{"compound": "sodium ruthenium oxide (Na3RuO4)", "space_group": "C2/m", "method": "r2SCAN", "elastic stiffness constant C46 [GPa]": -0.1}
{"compound": "Ba5(AsO4)2(SO4)S", "space_group": "Pm", "method": "r2SCAN", "elastic stiffness constant C44 [GPa]": 29.1, "elastic stiffness constant C55 [GPa]": 29.1, "elastic stiffness constant C66 [GPa]": 28.7, "elastic stiffness constant C15 [GPa]": 1.7, "elastic stiffness constant C25 [GPa]": 0.3, "elastic stiffness constant C35 [GPa]": 0.8}
{"compound": "Zn2TeS", "space_group": "Cm", "method": "r2SCAN", "elastic stiffness constant C46 [GPa]": 8.3}
{"compound": "lanthanum zinc oxide (La2Zn2O5)", "space_group": "Pnma", "method": "r2SCAN", "elastic stiffness constant C44 [GPa]": 46.6, "elastic stiffness constant C55 [GPa]": 49.6, "elastic stiffness constant C66 [GPa]": 46.8}
{"compound": "Mg5(BO3)3F", "space_group": "Pnma", "method": "r2SCAN", "elastic stiffness constant C44 [GPa]": 84.5, "elastic stiffness constant C55 [GPa]": 79.0, "elastic stiffness constant C66 [GPa]": 83.7}
{"compound": "Y2Sc2Sn2O", "space_group": "I4/mmm", "method": "r2SCAN", "elastic stiffness constant C11 [GPa]": 151, "elastic stiffness constant C12 [GPa]": 68.3, "elastic stiffness constant C13 [GPa]": 55.0, "elastic stiffness constant C33 [GPa]": 125, "elastic stiffness constant C44 [GPa]": 39.7, "elastic stiffness constant C66 [GPa]": 85.2}
{"compound": "YbCuSb", "space_group": "P63/mmc", "method": "r2SCAN", "elastic stiffness constant C11 [GPa]": 144, "elastic stiffness constant C12 [GPa]": 60.6, "elastic stiffness constant C13 [GPa]": 35.6, "elastic stiffness constant C33 [GPa]": 66.7, "elastic stiffness constant C44 [GPa]": 39.6}
{"compound": "calcium bismuth tantalum oxide (Ca2BiTaO6)", "space_group": "Cmc21", "method": "r2SCAN", "elastic stiffness constant C44 [GPa]": 27.7, "elastic stiffness constant C55 [GPa]": 27.5, "elastic stiffness constant C66 [GPa]": 9.8}
{"compound": "La-Rh-Ag compound La8RhAg2", "space_group": "C2/m", "method": "r2SCAN", "elastic stiffness constant C44 [GPa]": 15.1, "elastic stiffness constant C55 [GPa]": 7.4, "elastic stiffness constant C66 [GPa]": 21.7, "elastic stiffness constant C15 [GPa]": -6.0, "elastic stiffness constant C25 [GPa]": -1.0, "elastic stiffness constant C35 [GPa]": -3.8}
{"compound": "Ca-Zn-In compound Ca3Zn8In", "space_group": "R3m", "method": "r2SCAN", "elastic stiffness constant C11 [GPa]": 94.0, "elastic stiffness constant C12 [GPa]": 39.6, "elastic stiffness constant C13 [GPa]": 32.3, "elastic stiffness constant C33 [GPa]": 104, "elastic stiffness constant C44 [GPa]": 11.1, "elastic stiffness constant C14 [GPa]": -6.3}
{"compound": "barium gadolinium gold selenide (BaGdAuSe3)", "space_group": "Cmcm", "method": "r2SCAN+rVV10", "elastic stiffness constant C11 [GPa]": 106, "elastic stiffness constant C12 [GPa]": 40.2, "elastic stiffness constant C13 [GPa]": 22.7, "elastic stiffness constant C22 [GPa]": 76.7, "elastic stiffness constant C23 [GPa]": 32.8, "elastic stiffness constant C33 [GPa]": 100}
{"compound": "Mg3Si4O10(O2)", "space_group": "Cc", "method": "r2SCAN+rVV10", "elastic stiffness constant C46 [GPa]": -3.8}